At the TASK level, a missing silicon atom near the interface of amorphous SiO$_2$ grown on amorphous InGaZnO$_4$ (1.8 Å into the amorphous SiO2 from interface 1) (remark: one site in one model; a metastable level in HSE06; includes a wider rearrangement of the stack; an unsure charge correction; the same calculation in HSE06 missed its lab check) shows a thermodynamic transition level ε(-1/-2) relative to the valence band maximum of amorphous InGaZnO$_4$ of 1.09 eV.